Simulation summary

2H-CuGaO2
functional: GGA-PBEsol
a: 2.970 Å
unit cell dimension c: 11.42 Å

rhombohedral Li2TaNbO6 [R3], substitutional Hf impurity at the Nb site, 1 of 4 replaced
functional: GGA-PBE
a: 5.204 Å
unit cell dimension c: 14.03 Å
average distance from the dopant site to its 6 nearest neighbors: 2.078 Å
change in average atomic volume: 1.095 %

rhombohedral Cd2Zn3S3Te2 [R3m]
functional: GGA-PBEsol
a: 4.098 Å
unit cell dimension c: 51.09 Å
volumetric mass density: 5.179 g/cm³
avg. NN distance rNN: 2.436 Å
shortest interatomic distance: 2.309 Å

rock-salt CsH [Fm-3m]
functional: GGA-PBEsol
a: 6.259 Å
experiment: a = 6.38 Å (NaCl type (B1))